Calculated properties

## otherwise clean Si(001)-2×1, strained by −1.5% in its plane, reaction SiH2Cl* → SiHCl* + H* (decomposition of an adsorbed fragment; the group's H moves to a surface Si atom that is three or more bonds from its site, and its Si atom bonds to a surface Si atom that is two bonds from its site) at the two atoms of one dimer (Si-SiH2Cl and Si-Cl), 2.29 nm² cell
rev-vdW-DF2//r2SCAN+rVV10 results
remark: r2SCAN+rVV10 missed its lab check on barriers; a lower path may exist
activation barrier: 1.49 eV
reverse barrier: 2.24 eV